DFT results

r2SCAN run on BaAcZrNbON4 (P4mm) finished: ΔE_f = -1.68 eV atom⁻¹
r²SCAN+U+rVV10 run on Ta2VO7 (C2/c) finished: ΔE_f = -2.93 eV atom⁻¹
r²SCAN+rVV10 run on monoclinic K3BSe3 (011) (P2_1/m, #11) finished: surface energy per unit area = 0.28 J/m²
r²SCAN+U run on triclinic copper iron chromium oxide CuFeCrO3 (P-1, #2) finished: average volume per atom = 11.2 Å3/atom